rhombohedral Mg₂TlSbO₆ (#146) by HSE06 hybrid DFT -> calculated band gap 2.77 eV